Calculated properties

With HSE06 on r2SCAN+rVV10 geometries, we obtain for the 2D heterojunction of monolayer ZrSe2 and polar α-In2Se3-structured monolayer Ga2Se3 (1×1 overlayer on a 1×1 polar substrate strained to fit, tetrahedral side up, substrate P↑ (toward ZrSe2)) (remark: not checked against measurements) a calculated band gap of 0.36 eV.
With r2SCAN+rVV10, we obtain for SrSnO3 perovskite ((001) epilayer with -1% biaxial strain, sp. gr. P21/m) (remark: not checked against measurements) a calculated band gap of 2.78 eV.
Calculations on wurtzite-structure AlN containing 12.5 at.% zinc and 4.17 at.% tungsten relative to total cations (stress-free, Al40Zn6W2N48 SQS supercell, one configuration) with hybrid DFT (HSE06) (remark: this method missed its lab check) yield a calculated band gap (counting any defect levels) of 2.17 eV.
With hybrid DFT (HSE06), we obtain for wurtzite AlN doped with Be on 12.5% of cation sites and charge-compensated by vacancies on 4.17% of the N sites (stress-free, Al42Be6N46 SQS supercell, one configuration) (remark: this method missed its lab check) a calculated band gap (counting any defect levels) of 3.40 eV.
With HSE06 on r2SCAN+rVV10 geometries, we obtain for anatase TiO2 co-doped with 1 Sc and 1 Ta on Ti sites per 16 formula units (stress-free orthorhombic cell (Pmm2), most stable ordering examined) (remark: not checked against measurements) a calculated band gap of 3.71 eV.
With hybrid DFT (HSE06), we obtain for wurtzite-structure GaN containing 8.33 at.% zinc and 8.33 at.% hafnium relative to total cations (stress-free, Ga40Zn4Hf4N48 SQS supercell, one configuration) (remark: this method missed its lab check) a calculated band gap (counting any defect levels) of 2.89 eV.
Calculations on polar orthorhombic (Pca21) HfO2 with Gd on 6.25% of the cation sites and Ta on 6.25% of the cation sites (stress-free, Hf28Gd2Ta2O64 SQS supercell, one configuration) with hybrid DFT (HSE06) (remark: not checked against measurements; 4f levels left out) yield a calculated band gap (counting any defect levels) of 5.41 eV.
With r2SCAN+rVV10, we obtain for wurtzite ZnO with Cd on 50% of the cation sites (stress-free, one quasi-random Zn24Cd24O48 cell) (remark: the same calculation in HSE06 missed its lab check) a calculated band gap (counting any defect levels) of 0.45 eV.
With HSE06 on r2SCAN+rVV10 geometries, we obtain for polar orthorhombic (Pca21) ZrO2 with Gd on 6.25% of the cation sites and compensating vacancies on 1.56% of the O sites ((111) film at 0% biaxial strain, one quasi-random Zr30Gd2O63 cell, uniform polarization reversal through the tetragonal structure) (remark: 4f levels left out) a calculated band gap (at the transition state) of 5.28 eV.
With HSE06 on r2SCAN+rVV10 geometries, we obtain for Ti-doped polar orthorhombic Hf0.5Zr0.5O2 (Pca2₁) with Ti on 6.25% of cation sites ((001) thin film under -2% biaxial strain, one quasirandom Hf15Zr15Ti2O64 supercell) (remark: not checked against measurements) a calculated band gap (counting any defect levels) of 4.74 eV.
With HSE06 on r2SCAN+rVV10 geometries, we obtain for bilayer SnSe2 stacked AbC AcB with one layer rotated in plane by 180° (out-of-plane pressure of 2 GPa, stacking labeled bottom to top, anions in uppercase) (remark: not checked against measurements) a calculated band gap of 1.31 eV.
Calculations on the tetragonal polymorph of HfO2 (P42/nmc) with 6.25% of its cation sites taken by Al and 6.25% by Ta (0% biaxial strain relative to the polar phase's (001) plane, lowest-energy orientation for this phase, one Hf28Al2Ta2O64 SQS cell) with HSE06 on r2SCAN+rVV10 geometries (remark: not checked against measurements; the tetragonal cell is distorted, and is tetragonal only on average) yield a calculated band gap (counting any defect levels) of 5.46 eV.
With hybrid DFT (HSE06), we obtain for monoclinic (P21/c) HfO2 with N on 1.56% of the anion sites and F on 1.56% of the anion sites (fully relaxed Hf32O62NF supercell) (remark: not checked against measurements) a calculated band gap (counting any defect levels) of 5.43 eV.
With HSE06 on r2SCAN+rVV10 geometries, we obtain for wurtzite-structure GaN containing 8.33 at.% magnesium and 8.33 at.% titanium relative to total cations (0 GPa, one Ga40Mg4Ti4N48 quasirandom supercell, lowest of the unconstrained ferroelectric switching paths found, 48 formula units) a calculated band gap (at the transition state) of 2.98 eV.
With DD-PBE0 on r2SCAN+rVV10 geometries, we obtain for Ruddlesden-Popper Sr3Zr2O7 ((001) film at +2% biaxial strain, space group Cmc21) (remark: not checked against measurements) a calculated band gap of 5.69 eV.
Calculations on HfO2 with the monoclinic P21/c structure and dual cation substitution by La (6.25%) and Ta (6.25%) (0% biaxial strain relative to the polar phase's (001) plane, lowest-energy orientation for this phase, one Hf28La2Ta2O64 SQS cell) with DFT (LDA) (remark: not checked against measurements) yield a calculated band gap (counting any defect levels) of 3.57 eV.